Relaxed structures from a DFT study of Ga on Si's site next to P on Si's site in SiO2 (P3221)

They can include metastable forms and reference structures, such as a clean host or a free molecule. Learned potentials proposed many of the starting structures, and made any amorphous part.

A periodic cell (GaO96PSi46, charge +1, net moment 1 μB), relaxed in HSE06:
144
Lattice="-12.4556 4.3147 0 -2.4911 -12.9442 0 7.4733 4.3147 10.9336" pbc="T T T"
Si -1.193 -2.055 0.01
Si -11.135 -2.026 0
Si -8.661 2.235 0.025
P -13.667 -6.474 0.075
Si -3.689 -6.189 0.085
O -4.703 -10.508 0.652
O -12.304 -6.268 0.73
O -7.277 -6.106 0.712
O -2.235 -6.067 0.705
O -9.724 -1.757 0.719
O -4.754 -1.781 0.705
O -12.22 2.528 0.71
O -7.23 2.483 0.717
O -9.776 -6.891 1.023
O -2.214 -11.293 1.127
O -4.763 -6.756 1.118
O -12.216 -2.498 1.107
O -7.241 -2.53 1.105
O -2.263 -2.51 1.127
O -9.734 1.777 1.136
O -4.723 1.761 1.091
Si -3.691 -10.938 1.82
Si -11.129 -6.662 1.834
Si -1.165 -6.551 1.836
Si -6.218 -6.546 1.835
Si -8.656 -2.247 1.824
Si -3.692 -2.248 1.824
Si -11.161 2.048 1.831
Si -6.14 2.029 1.82
O -6.638 -7.935 2.509
O -1.681 -7.917 2.507
O -9.159 -3.616 2.512
O -4.19 -3.621 2.51
O 0.797 -3.622 2.536
O -11.605 -8.002 2.554
O -6.618 0.684 2.563
O -1.649 0.661 2.55
O -3.496 -9.738 2.86
O -11.023 -5.438 2.853
O -6.065 -5.398 2.943
O -8.506 -1.101 2.945
O 1.421 -1.106 2.945
O -5.997 3.207 2.915
O -1.07 -5.405 2.955
O -3.549 -1.108 2.956
Si -7.567 -8.634 3.634
Si -2.606 -8.624 3.626
Si -10.109 -4.329 3.6
Si -5.111 -4.302 3.647
Si -0.115 -4.317 3.668
Si -7.577 -0.003 3.669
Si -2.603 -0.022 3.672
Si -10.092 4.289 3.671
O -8.507 -7.531 4.338
O -3.571 -7.546 4.332
O -11.112 -3.265 4.27
O 1.44 1.117 4.327
O -6.052 -3.218 4.367
O -1.042 -3.229 4.405
O -8.52 1.105 4.365
O -3.524 1.106 4.353
O -1.681 -9.323 4.738
O -9.195 -5.035 4.723
O -4.156 -5.014 4.732
O 0.832 -5.041 4.749
O -4.112 3.637 4.731
O -6.673 -0.707 4.804
O -1.668 -0.71 4.787
O -9.177 3.612 4.8
Si -3.688 -6.379 5.449
Si 1.28 -6.438 5.412
Si -8.676 -6.374 5.454
Si -6.193 -2.075 5.498
Si -1.176 -2.064 5.51
Si -8.642 2.257 5.487
Si -3.64 2.279 5.456
Si 1.313 2.268 5.454
O -9.715 -1.95 6.056
O -2.205 2.536 6.139
O 2.744 2.546 6.134
O -7.207 2.56 6.145
O -7.262 -6.076 6.17
O -2.263 -6.132 6.155
O -4.757 -1.825 6.186
O 0.252 -1.794 6.211
O 0.225 -6.876 6.55
O -4.766 -6.8 6.572
O -7.237 -2.553 6.634
O -2.252 -2.512 6.629
O 2.767 -2.515 6.631
O 0.268 1.806 6.591
O -4.703 1.859 6.585
O -7.247 6.089 6.57
Si -8.732 -2.419 7.246
Si -1.188 -6.597 7.266
Si -6.188 -6.536 7.279
Si 1.326 -2.277 7.313
Si -3.682 -2.228 7.31
Si 3.776 2.023 7.259
Si -6.142 2.098 7.269
Si -1.166 2.069 7.28
O -9.213 -3.84 7.852
O 3.24 0.637 7.889
O -1.68 -7.949 7.986
O 0.858 -3.664 7.98
O -6.598 0.729 7.952
O -1.662 0.704 7.977
O -4.166 5.056 8.006
O -4.17 -3.556 8.091
O -6.045 -5.369 8.401
O -1.036 -5.441 8.383
O -3.577 -1.045 8.397
O -1.059 3.214 8.41
O -6.038 3.253 8.393
O 3.683 -5.687 8.455
O 1.441 -1.16 8.482
O 3.879 3.086 8.468
Ga -7.629 -0.181 9.041
Si 2.35 -8.716 9.075
Si -0.083 -4.355 9.089
Si -5.083 -4.332 9.145
Si -2.6 0.027 9.096
Si 2.347 0.027 9.076
Si -5.096 4.338 9.11
Si -0.126 4.322 9.111
O 1.44 -7.571 9.757
O -1.014 -3.24 9.789
O -3.518 1.121 9.833
O 1.431 1.132 9.792
O -6.047 5.415 9.835
O -1.067 5.435 9.803
O -6.075 -3.231 9.915
O 3.763 -3.112 9.863
O 0.851 -5.045 10.212
O -1.676 -0.715 10.191
O 3.359 -0.573 10.213
O -4.154 3.642 10.219
O 0.802 3.643 10.243
O 5.805 3.621 10.223
O -4.187 -5.008 10.286
O -6.637 -0.84 10.445
Si 1.32 -6.431 10.887
Si -1.194 -2.079 10.884
Si 1.296 2.275 10.93

A periodic cell (GaO96PSi46), relaxed in HSE06:
144
Lattice="-12.4556 4.3147 0 -2.4911 -12.9442 0 7.4733 4.3147 10.9336" pbc="T T T"
Si -6.165 -10.683 0.036
Si -8.624 -6.394 0.038
O -2.269 -6.099 0.636
O -7.176 -6.096 0.684
O -12.018 -5.975 0.739
O -9.745 -1.824 0.717
O -4.759 -1.818 0.693
O -12.223 2.504 0.71
O -7.225 2.524 0.691
O -4.727 -10.412 0.816
O -4.714 -6.85 1.119
O -12.24 -2.547 1.106
O -7.245 -2.527 1.116
O -2.261 -2.526 1.098
O -9.717 1.804 1.11
O -9.608 -6.867 1.22
O -4.731 1.833 1.16
O -2.361 -11.134 1.296
Si -6.137 -6.563 1.822
Si -1.22 -6.578 1.763
Si -8.666 -2.267 1.83
Si -3.678 -2.25 1.805
Si -11.144 2.044 1.815
Si -6.182 2.086 1.834
P -3.697 -10.845 1.879
Si -11.072 -6.569 1.855
O -11.642 -7.946 2.495
O -6.638 -7.919 2.54
O -1.733 -7.943 2.47
O -9.131 -3.629 2.548
O -11.625 0.67 2.51
O -6.652 0.719 2.536
O -4.144 -3.57 2.593
O -1.721 0.831 2.571
O -3.646 -9.714 2.93
O -5.999 -5.402 2.932
O -1.08 -5.425 2.891
O -8.523 -1.093 2.927
O 1.427 -1.113 2.931
O -3.528 -1.031 2.862
O -6.046 3.249 2.941
O -10.914 -5.508 3.073
Si -2.612 -8.611 3.625
Si -0.126 -4.338 3.608
Si -7.586 0.003 3.642
Si -10.078 4.312 3.613
Si -7.59 -8.602 3.652
Si -10.025 -4.33 3.694
Si -5.09 -4.304 3.677
Si -2.643 0.018 3.677
O -3.54 -7.528 4.343
O -1.046 -3.218 4.317
O 1.431 1.081 4.343
O -8.516 -7.499 4.367
O -10.997 -3.237 4.371
O -6.05 -3.233 4.396
O -8.525 1.094 4.361
O -3.568 1.098 4.399
O -1.698 -9.367 4.698
O 0.786 -5.043 4.735
O -6.632 -0.697 4.735
O -1.649 -0.699 4.708
O -9.148 3.623 4.733
O -4.16 -5.018 4.786
O -9.05 -4.949 4.822
O -4.162 3.624 4.757
Si -1.178 -2.069 5.44
Si -8.636 -6.351 5.496
Si -3.672 -6.383 5.483
Si 1.303 -6.381 5.465
Si -6.178 -2.048 5.487
Si 1.293 2.237 5.453
Si -8.662 2.273 5.453
Si -3.701 2.276 5.504
O -7.238 2.581 6.137
O -7.212 -6.145 6.209
O -2.25 -6.12 6.191
O -9.743 -1.762 6.177
O -4.748 -1.792 6.179
O 0.232 -1.8 6.166
O -2.274 2.519 6.206
O 2.699 2.529 6.177
O -2.262 -2.52 6.537
O -4.732 -6.911 6.569
O 0.238 -6.853 6.582
O -7.257 -2.458 6.606
O 2.727 -2.496 6.574
O -4.774 1.813 6.604
O 0.211 1.795 6.562
O -7.249 6.146 6.584
Si -6.141 -6.641 7.305
Si -1.173 -6.579 7.303
Si -3.677 -2.292 7.281
Si -8.681 -2.208 7.311
Si 1.31 -2.236 7.289
Si -1.193 2.048 7.312
Si -6.216 2.07 7.276
Si 3.783 2.086 7.291
O -4.14 -3.678 7.949
O -6.759 0.702 7.909
O -1.662 -7.941 8.009
O 3.294 -7.901 7.996
O 0.832 -3.596 8.011
O -1.663 0.677 8.014
O 3.315 0.726 8.015
O -4.158 4.929 7.976
O -5.968 -5.519 8.43
O -0.999 -5.432 8.425
O 3.853 -5.375 8.436
O -3.519 -1.146 8.406
O 1.437 -1.065 8.391
O -6.079 3.193 8.425
O -1.038 3.205 8.425
O 3.911 3.254 8.4
Si 2.398 -8.628 9.113
Si -5.109 -4.319 9.092
Si -0.075 -4.316 9.128
Si -2.594 -0.044 9.126
Si -7.691 0.106 9.097
Si 2.345 0.051 9.115
Si -5.1 4.272 9.109
Si -0.122 4.331 9.126
O -6.113 -3.244 9.673
O 3.789 -3.034 9.657
O -3.536 1.061 9.819
O 1.381 1.169 9.761
O -6.019 5.392 9.811
O -1.064 5.449 9.798
O 1.499 -7.54 9.901
O -1.023 -3.252 9.866
O -4.152 -4.968 10.236
O 0.894 -5.009 10.235
O -1.66 -0.736 10.242
O -4.166 3.577 10.221
O 5.824 3.594 10.204
O 3.227 -0.589 10.308
O -6.825 -0.403 10.319
O 0.799 3.668 10.274
Si 3.754 -2 10.893
Ga -6.117 -1.936 10.889
Si -3.686 2.215 10.932
Si 6.298 2.234 10.92
Si 1.278 2.276 10.929
Si -1.188 6.605 10.921

A periodic cell (GaO96PSi46, charge +1, net moment 1 μB), relaxed in DD-r2SCAN (41.7% exact exchange):
144
Lattice="-12.2604 4.2471 0 -2.4521 -12.7414 0 7.3562 4.2471 10.7833" pbc="T T T"
Si -10.947 -1.969 0.004
Si -6.067 -1.984 0.008
Si -1.165 -2.008 0.014
Si -8.511 2.226 0.03
P -13.436 -6.341 0.072
Si -3.619 -6.061 0.12
O -4.585 -10.328 0.619
O -12.064 -6.156 0.682
O -7.105 -5.984 0.669
O -2.153 -5.973 0.677
O -9.52 -1.729 0.672
O -4.632 -1.747 0.669
O -11.986 2.483 0.669
O -7.071 2.457 0.676
O -2.134 -11.102 1.139
O -9.568 -6.764 1.055
O -11.974 -2.462 1.136
O -7.078 -2.487 1.142
O -4.604 1.741 1.115
O -4.643 -6.646 1.165
O -2.185 -2.481 1.155
O -9.534 1.751 1.162
Si -3.618 -10.785 1.798
Si -10.943 -6.572 1.814
Si -6.109 -6.454 1.821
Si -1.128 -6.474 1.825
Si -8.509 -2.231 1.808
Si -3.622 -2.235 1.81
Si -10.974 1.993 1.811
Si -6.032 1.98 1.801
O -6.574 -7.843 2.43
O -1.669 -7.838 2.448
O -9.041 -3.598 2.447
O -4.153 -3.606 2.447
O -11.45 -7.914 2.481
O 0.766 -3.609 2.469
O -6.542 0.632 2.489
O -1.638 0.604 2.472
O -3.462 -9.629 2.874
O -10.882 -5.388 2.866
O -8.407 -1.118 2.95
O 1.373 -1.129 2.948
O -5.929 3.114 2.927
O -1.071 -5.364 2.965
O -6.008 -5.35 2.963
O -3.514 -1.13 2.962
Si -7.477 -8.492 3.587
Si -2.587 -8.489 3.589
Si -9.979 -4.256 3.561
Si -5.063 -4.232 3.611
Si -0.135 -4.246 3.626
Si -7.487 0.002 3.622
Si -2.581 -0.015 3.622
Si -9.957 4.223 3.624
O -8.405 -7.371 4.246
O -3.535 -7.386 4.246
O -10.961 -3.165 4.188
O -3.479 1.144 4.248
O 1.395 1.139 4.235
O -5.983 -3.12 4.284
O -1.05 -3.131 4.308
O -8.408 1.134 4.276
O -1.672 -9.134 4.726
O -9.076 -4.91 4.706
O -4.116 -4.891 4.718
O 0.801 -4.911 4.736
O -4.054 3.641 4.698
O -6.589 -0.648 4.775
O -1.657 -0.647 4.762
O -9.047 3.603 4.773
Si -3.618 -6.255 5.385
Si 1.275 -6.307 5.351
Si -8.529 -6.249 5.386
Si -6.082 -2.008 5.433
Si -1.14 -2.001 5.436
Si -8.481 2.255 5.417
Si -3.551 2.285 5.373
Si 1.31 2.253 5.387
O -2.182 -6.029 6.045
O -9.517 -1.913 5.951
O -7.033 2.534 6.024
O -2.102 2.512 6.007
O 2.753 2.504 6.02
O -7.101 -5.975 6.052
O -4.633 -1.782 6.069
O 0.302 -1.759 6.086
O 0.27 -6.765 6.508
O -4.646 -6.698 6.53
O 0.318 1.77 6.547
O -4.557 1.852 6.529
O -7.082 5.991 6.526
O -7.079 -2.502 6.589
O -2.167 -2.465 6.578
O 2.783 -2.463 6.587
Si -6.082 -6.46 7.186
Si -1.156 -6.508 7.178
Si -8.579 -2.393 7.157
Si 1.326 -2.253 7.213
Si -3.609 -2.214 7.213
Si -6.014 2.032 7.161
Si -1.13 2.019 7.179
Si 3.736 1.975 7.168
O -9.076 -3.806 7.733
O 0.829 -3.634 7.838
O -6.488 0.648 7.753
O 3.177 0.6 7.766
O -1.67 0.659 7.822
O -1.674 -7.858 7.852
O -4.129 -3.55 7.93
O -4.137 4.928 7.856
O -1.042 -5.382 8.312
O -5.981 -5.331 8.334
O -3.543 -1.078 8.335
O -5.966 3.132 8.332
O -1.064 3.126 8.333
O 3.613 -5.617 8.37
O 1.397 -1.166 8.397
O 3.8 3.017 8.382
Ga -7.492 -0.181 8.892
Si 2.293 -8.573 8.96
Si -5.029 -4.265 9.02
Si -0.102 -4.274 8.969
Si -2.587 0.033 8.971
Si 2.288 0.03 8.96
Si -5.049 4.26 8.989
Si -0.149 4.255 8.993
O 1.396 -7.413 9.6
O -1.013 -3.136 9.625
O 1.384 1.149 9.638
O -1.075 5.388 9.642
O -5.993 -3.132 9.744
O 3.687 -3.038 9.71
O -3.495 1.149 9.659
O -5.987 5.361 9.666
O 0.826 -4.918 10.108
O -1.665 -0.645 10.091
O 3.289 -0.537 10.104
O -4.111 3.632 10.126
O 0.767 3.625 10.145
O 5.692 3.6 10.125
O -4.139 -4.886 10.182
O -6.546 -0.782 10.328
Si 1.315 -6.3 10.743
Si -1.154 -2.006 10.741

A periodic cell (GaO96PSi46), relaxed in DD-r2SCAN (41.7% exact exchange):
144
Lattice="-12.2604 4.2471 0 -2.4521 -12.7414 0 7.3562 4.2471 10.7833" pbc="T T T"
Si -6.06 -10.496 0.034
Si -8.482 -6.274 0.034
O -7.024 -6.006 0.636
O -2.194 -6 0.596
O -4.635 -1.786 0.639
O -7.067 2.492 0.638
O -11.786 -5.89 0.691
O -9.547 -1.796 0.664
O -11.981 2.458 0.658
O -4.609 -10.256 0.768
O -4.599 -6.748 1.135
O -12.006 -2.509 1.122
O -7.084 -2.485 1.135
O -2.176 -2.498 1.115
O -9.514 1.771 1.131
O -9.415 -6.764 1.234
O -4.615 1.795 1.177
O -2.281 -10.958 1.308
Si -1.191 -6.498 1.738
P -3.626 -10.698 1.85
Si -10.887 -6.489 1.827
Si -6.033 -6.489 1.794
Si -8.519 -2.257 1.799
Si -3.607 -2.243 1.774
Si -10.952 1.987 1.789
Si -6.077 2.028 1.803
O -11.477 -7.86 2.427
O -1.724 -7.858 2.406
O -11.46 0.619 2.443
O -6.556 -7.845 2.464
O -9.01 -3.619 2.469
O -4.106 -3.566 2.508
O -6.579 0.662 2.452
O -1.708 0.775 2.495
O -3.608 -9.601 2.917
O -5.937 -5.365 2.928
O -1.087 -5.379 2.886
O -8.421 -1.121 2.924
O -3.494 -1.062 2.858
O 1.383 -1.133 2.922
O -5.981 3.153 2.935
O -10.775 -5.455 3.057
Si -7.501 -8.471 3.598
Si -2.6 -8.475 3.575
Si -9.898 -4.263 3.636
Si -0.15 -4.27 3.56
Si -5.041 -4.24 3.62
Si -7.499 0.002 3.586
Si -2.627 0.017 3.624
Si -9.947 4.247 3.562
O -3.518 -7.37 4.244
O -1.059 -3.128 4.217
O 1.379 1.106 4.241
O -8.411 -7.344 4.262
O -10.85 -3.144 4.266
O -5.984 -3.14 4.289
O -8.423 1.12 4.254
O -3.541 1.123 4.292
O -1.7 -9.177 4.679
O 0.748 -4.921 4.713
O -6.554 -0.64 4.705
O -1.65 -0.647 4.687
O -9.031 3.612 4.709
O -4.125 3.609 4.731
O -4.121 -4.898 4.754
O -8.939 -4.836 4.785
Si -3.604 -6.26 5.405
Si 1.296 -6.26 5.389
Si -8.489 -6.232 5.413
Si -6.071 -1.992 5.405
Si -1.151 -2.018 5.366
Si 1.284 2.223 5.379
Si -8.517 2.259 5.374
Si -3.634 2.259 5.426
O -4.626 -1.764 6.048
O 0.273 -1.775 6.042
O -7.078 2.534 6.012
O -7.05 -6.049 6.073
O -2.166 -6.023 6.061
O -9.543 -1.735 6.055
O -2.193 2.475 6.076
O 2.704 2.488 6.055
O -4.607 -6.8 6.521
O 0.283 -6.752 6.528
O -2.182 -2.492 6.488
O 2.731 -2.462 6.519
O -7.096 -2.422 6.549
O -4.655 1.774 6.549
O 0.255 1.759 6.512
O -7.087 6.042 6.529
Si -6.035 -6.56 7.199
Si -1.143 -6.502 7.198
Si -3.612 -2.283 7.178
Si -8.53 -2.198 7.21
Si 1.301 -2.228 7.187
Si -6.108 2.011 7.173
Si -1.165 1.988 7.209
Si 3.739 2.025 7.189
O 3.227 -7.823 7.849
O -4.111 -3.663 7.8
O -6.679 0.651 7.767
O -4.117 4.809 7.822
O -1.664 -7.862 7.853
O 0.798 -3.587 7.862
O -1.664 0.62 7.863
O 3.24 0.667 7.866
O -5.916 -5.471 8.348
O -1.011 -5.392 8.345
O -3.494 -1.174 8.326
O 1.384 -1.091 8.311
O -6.011 3.104 8.337
O -1.054 3.113 8.343
O 3.831 3.157 8.321
O 3.767 -5.331 8.356
Si 2.336 -8.494 8.987
Si -5.067 -4.255 8.962
Si -0.104 -4.252 9.001
Si -2.585 -0.047 8.999
Si 2.283 0.041 8.988
Si -7.595 0.1 8.971
Si -5.048 4.205 8.976
Si -0.148 4.257 8.994
O -6.048 -3.16 9.509
O 3.707 -2.964 9.502
O -3.511 1.082 9.642
O 1.338 1.179 9.596
O -5.951 5.351 9.627
O -1.07 5.395 9.626
O 1.445 -7.379 9.715
O -1.04 -3.161 9.687
O -4.118 -4.858 10.12
O 0.852 -4.887 10.134
O -1.657 -0.683 10.137
O -4.126 3.563 10.112
O 5.708 3.583 10.111
O 3.16 -0.554 10.191
O -6.73 -0.365 10.196
O 0.769 3.642 10.156
Si 3.707 -1.954 10.743
Ga -6.013 -1.885 10.74
Si -3.618 2.202 10.776
Si 6.214 2.218 10.765
Si 1.273 2.259 10.775
Si -1.158 6.521 10.766

A periodic cell (GaO96PSi46, charge +1, net moment 1 μB), relaxed in HSEsol:
144
Lattice="-12.3311 4.2716 0 -2.4662 -12.8149 0 7.3987 4.2716 10.8366" pbc="T T T"
Si -11.007 -1.982 0.004
Si -6.1 -1.998 0.005
Si -1.164 -2.009 0.013
Si -8.561 2.233 0.031
P -13.517 -6.387 0.075
Si -3.625 -6.111 0.082
O -4.615 -10.392 0.619
O -12.138 -6.197 0.691
O -7.154 -6.038 0.675
O -2.163 -5.992 0.675
O -4.66 -1.751 0.67
O -9.575 -1.733 0.677
O -12.052 2.513 0.675
O -7.114 2.469 0.681
O -2.152 -11.177 1.148
O -9.631 -6.819 1.06
O -4.666 -6.7 1.135
O -12.044 -2.471 1.14
O -7.12 -2.504 1.141
O -4.632 1.741 1.114
O -2.194 -2.482 1.156
O -9.591 1.759 1.168
Si -3.642 -10.841 1.806
Si -11.008 -6.608 1.827
Si -6.135 -6.502 1.818
Si -1.135 -6.498 1.828
Si -8.554 -2.238 1.814
Si -3.638 -2.236 1.813
Si -11.037 2.013 1.821
Si -6.064 1.994 1.807
O -11.508 -7.956 2.505
O -6.577 -7.894 2.458
O -1.673 -7.871 2.457
O -9.082 -3.613 2.46
O -4.156 -3.615 2.459
O 0.775 -3.622 2.483
O -6.567 0.642 2.51
O -1.645 0.621 2.5
O -3.481 -9.668 2.876
O -10.942 -5.408 2.871
O -6.01 -5.379 2.95
O -5.956 3.144 2.928
O -1.079 -5.381 2.974
O -8.45 -1.116 2.958
O -3.536 -1.123 2.97
O 1.381 -1.127 2.963
Si -7.509 -8.543 3.606
Si -2.596 -8.531 3.599
Si -10.029 -4.278 3.575
Si -5.073 -4.254 3.619
Si -0.131 -4.267 3.643
Si -7.521 0.003 3.641
Si -2.597 -0.013 3.645
Si -10.013 4.25 3.646
O -11.02 -3.188 4.209
O -8.445 -7.413 4.259
O -3.556 -7.431 4.264
O -6.015 -3.151 4.298
O -1.052 -3.152 4.335
O -8.452 1.135 4.3
O -3.513 1.137 4.284
O 1.401 1.143 4.261
O -1.677 -9.186 4.738
O -9.119 -4.939 4.722
O -4.125 -4.918 4.733
O -4.093 3.646 4.738
O 0.812 -4.943 4.753
O -6.621 -0.659 4.797
O -1.667 -0.654 4.787
O -9.1 3.621 4.799
Si -8.58 -6.288 5.407
Si -3.637 -6.292 5.406
Si 1.282 -6.346 5.375
Si -8.543 2.261 5.446
Si -3.597 2.279 5.417
Si 1.309 2.268 5.413
Si -6.12 -2.034 5.454
Si -1.152 -2.015 5.467
O -9.576 -1.916 5.982
O -2.196 -6.063 6.073
O -7.149 -6.007 6.085
O -4.669 -1.796 6.102
O 0.29 -1.759 6.131
O -2.148 2.52 6.062
O 2.756 2.527 6.057
O -7.095 2.553 6.069
O 0.268 -6.81 6.534
O -7.135 6.02 6.542
O -4.677 -6.734 6.552
O -7.127 -2.529 6.611
O -2.189 -2.485 6.607
O 2.78 -2.491 6.61
O -4.62 1.833 6.569
O 0.302 1.785 6.569
Si -6.116 -6.49 7.217
Si -1.163 -6.547 7.209
Si -8.631 -2.406 7.189
Si -3.635 -2.222 7.25
Si -1.146 2.032 7.222
Si 3.753 1.988 7.2
Si -6.074 2.06 7.215
Si 1.326 -2.264 7.255
O -9.13 -3.832 7.758
O 3.198 0.602 7.799
O -6.565 0.683 7.848
O -1.68 -7.905 7.888
O 0.833 -3.655 7.881
O -1.664 0.66 7.876
O -4.143 4.962 7.897
O -4.146 -3.564 7.98
O -1.048 -5.415 8.349
O 3.629 -5.662 8.418
O -6.013 -5.353 8.368
O 1.41 -1.172 8.444
O -3.566 -1.072 8.368
O 3.827 3.03 8.424
O -1.072 3.149 8.377
O -6.001 3.18 8.371
Si 2.313 -8.624 8.998
Si -0.102 -4.306 9.014
Ga -7.584 -0.176 8.982
Si -2.596 0.029 9.021
Si 2.31 0.031 9.004
Si -5.063 4.296 9.036
Si -0.144 4.279 9.037
Si -5.053 -4.291 9.067
O 1.403 -7.464 9.642
O -1.028 -3.172 9.676
O -3.51 1.148 9.714
O 1.394 1.152 9.684
O -6.007 5.4 9.717
O -1.08 5.412 9.692
O -6.032 -3.165 9.798
O 3.717 -3.057 9.763
O -1.673 -0.664 10.144
O 0.833 -4.954 10.156
O -4.157 -4.92 10.23
O 3.318 -0.526 10.157
O 0.781 3.646 10.19
O 5.738 3.63 10.167
O -4.122 3.652 10.17
O -6.578 -0.793 10.381
Si 1.321 -6.346 10.792
Si -1.168 -2.035 10.796

A periodic cell (GaO96PSi46), relaxed in HSEsol:
144
Lattice="-12.3311 4.2716 0 -2.4662 -12.8149 0 7.3987 4.2716 10.8366" pbc="T T T"
Si -6.097 -10.561 0.034
Si -8.534 -6.315 0.035
O -7.071 -6.037 0.643
O -2.214 -6.033 0.602
O -4.669 -1.794 0.646
O -7.114 2.51 0.645
O -11.86 -5.916 0.691
O -9.609 -1.804 0.671
O -12.057 2.475 0.666
O -4.641 -10.312 0.774
O -4.633 -6.792 1.136
O -12.082 -2.527 1.124
O -7.132 -2.505 1.136
O -2.196 -2.515 1.117
O -9.576 1.778 1.132
O -9.478 -6.805 1.237
O -4.648 1.803 1.179
O -2.295 -11.023 1.31
Si -1.2 -6.531 1.746
Si -10.956 -6.52 1.833
Si -6.071 -6.522 1.802
Si -8.571 -2.266 1.808
Si -3.631 -2.251 1.782
Si -11.019 2.002 1.798
Si -6.115 2.044 1.812
P -3.646 -10.755 1.858
O -11.544 -7.899 2.439
O -1.728 -7.9 2.421
O -6.589 -7.886 2.48
O -9.057 -3.637 2.484
O -4.123 -3.58 2.527
O -11.52 0.625 2.458
O -6.612 0.669 2.468
O -1.711 0.782 2.512
O -3.63 -9.648 2.929
O -5.969 -5.389 2.938
O -1.093 -5.403 2.896
O -8.469 -1.121 2.934
O -3.514 -1.059 2.866
O 1.39 -1.134 2.934
O -6.015 3.178 2.946
O -10.839 -5.48 3.068
Si -7.54 -8.521 3.616
Si -2.609 -8.524 3.593
Si -5.065 -4.265 3.639
Si -0.146 -4.296 3.577
Si -7.537 0.001 3.603
Si -2.636 0.017 3.641
Si -9.999 4.27 3.579
Si -9.951 -4.289 3.653
O -1.064 -3.154 4.241
O -8.46 -7.395 4.288
O -3.537 -7.42 4.271
O -10.911 -3.17 4.291
O -6.018 -3.167 4.315
O -8.471 1.117 4.279
O -3.56 1.122 4.317
O 1.387 1.103 4.269
O -1.702 -9.236 4.697
O 0.757 -4.954 4.732
O -1.653 -0.656 4.705
O -6.585 -0.649 4.722
O -9.073 3.628 4.724
O -8.984 -4.868 4.803
O -4.138 -4.931 4.774
O -4.142 3.625 4.75
Si -8.54 -6.273 5.44
Si -3.627 -6.3 5.433
Si 1.301 -6.301 5.416
Si -6.108 -2.009 5.431
Si -1.16 -2.035 5.392
Si 1.289 2.23 5.406
Si -8.567 2.267 5.4
Si -3.657 2.268 5.453
O -7.125 2.549 6.045
O -7.097 -6.08 6.108
O -2.185 -6.054 6.096
O -4.659 -1.771 6.081
O 0.268 -1.782 6.076
O -9.605 -1.741 6.09
O -2.212 2.493 6.111
O 2.714 2.505 6.089
O -2.202 -2.509 6.515
O 2.74 -2.478 6.546
O 0.25 1.767 6.541
O -4.641 -6.842 6.55
O 0.278 -6.796 6.556
O -7.143 -2.44 6.578
O -4.687 1.781 6.578
O -7.134 6.075 6.558
Si -6.073 -6.591 7.236
Si -1.151 -6.535 7.234
Si -3.636 -2.291 7.213
Si -8.582 -2.206 7.246
Si 1.306 -2.236 7.222
Si -6.145 2.025 7.209
Si -1.174 2.005 7.246
Si 3.758 2.042 7.225
O -4.129 -3.679 7.844
O -6.708 0.656 7.81
O -1.667 -7.903 7.897
O 3.251 -7.864 7.891
O 0.809 -3.603 7.905
O -1.667 0.629 7.907
O 3.267 0.675 7.91
O -4.135 4.842 7.865
O 1.394 -1.089 8.347
O -5.95 -5.494 8.387
O -1.014 -5.416 8.382
O 3.792 -5.356 8.395
O -3.514 -1.172 8.362
O -6.045 3.129 8.374
O -1.06 3.139 8.381
O 3.852 3.184 8.358
Si 2.354 -8.543 9.031
Si -5.092 -4.277 9.009
Si -0.099 -4.276 9.046
Si -2.595 -0.047 9.043
Si 2.301 0.043 9.033
Si -7.632 0.1 9.018
Si -5.073 4.23 9.02
Si -0.144 4.283 9.04
O 3.73 -2.985 9.548
O -6.087 -3.182 9.559
O 1.346 1.181 9.645
O -1.046 -3.188 9.74
O -3.532 1.081 9.693
O -5.985 5.374 9.678
O -1.076 5.422 9.677
O 1.454 -7.429 9.769
O -4.137 -4.887 10.169
O 0.865 -4.919 10.179
O -1.662 -0.692 10.182
O 3.181 -0.56 10.24
O -4.144 3.58 10.159
O 5.747 3.599 10.156
O 0.777 3.661 10.204
O -6.767 -0.369 10.252
Si 3.725 -1.97 10.795
Ga -6.049 -1.899 10.79
Si -3.642 2.21 10.829
Si 6.246 2.226 10.819
Si 1.277 2.268 10.828
Si -1.168 6.556 10.819
